crystal & theory & remark & result \\
\hline
two-layer CdBr$_2$ & r²SCAN+rVV10 & - & work of separation 0.188 J/m²; shear stiffness 9.9 GPa/nm; gap between the layers' outermost nuclei 3.178 Å \\
P42/mnm IrO2(100) on C2221 Y3TaO7(100) & r²SCAN+rVV10 & this method failed a lab check: work of separation & work of separation 1.29 J/m² \\
ZnGeO$_3$(0001) with a CuAu$_3$(111) overlayer & r²SCAN+rVV10 & this method failed a lab check: work of separation & work of separation 1.06 J/m² \\
RbH(100) with a PrScO$_3$(101) overlayer & r²SCAN+rVV10 & - & work of separation 1.30 J/m²; shortest distance across 2.10 Å; interface dipole 1.00 eV \\
Zr$_2$InN(0001) with a ScAs(100) overlayer & r²SCAN+rVV10 & - & work of separation 2.99 J/m²; shortest distance across 2.77 Å; contact potential -0.25 eV \\
Ge$_4$As$_2$Te$_7$(0001) with a ScNbO$_4$(010) overlayer & r²SCAN+rVV10 & - & work of separation 0.34 J/m²; shortest distance across 3.11 Å; interface dipole 0.35 eV \\
P6/mmm TaB2(10-11) on Pnma NiGe(001) & r²SCAN+rVV10 & - & work of separation 2.19 J/m²; shortest distance across 1.99 Å; contact potential -0.08 eV \\
HfSiO$_4$(101) with an AlInP$_2$(112) [zincblende (110)] overlayer & r²SCAN+rVV10 & - & work of separation 0.83 J/m²; shortest distance across 1.86 Å; interface dipole 1.21 eV \\
ScAlN$_2$(110) [wurtzite (10-10)] with a BeS(110) overlayer & r²SCAN+rVV10 & - & work of separation 2.34 J/m²; shortest distance across 1.66 Å; interface dipole 2.32 eV \\
In$_4$Sn$_3$O$_{12}$(01$\bar{1}$) with a δ-NbN(100) overlayer & r²SCAN+rVV10 & this method failed a lab check: work of separation & work of separation 2.47 J/m² \\
GdVO$_4$(100) with a Bi$_2$Te$_2$S(0001) overlayer & r²SCAN+rVV10 & - & work of separation 0.31 J/m²; shortest distance across 3.12 Å; interface dipole -0.18 eV \\
P213 RhSi(110) on Pa-3 PdAs2(110) & r²SCAN+rVV10 & - & work of separation 2.06 J/m²; shortest distance across 2.27 Å; contact potential 0.35 eV \\